Computed values

Bi3SbSeSTe4, 2D form
functional: HSEsol
remark: doubtful: it includes the strain energy of another functional's geometry
mixing energy relative to isostructural Bi3SbSe2Te4 and Bi3SbS2Te4 sheets: 0.380 meV/atom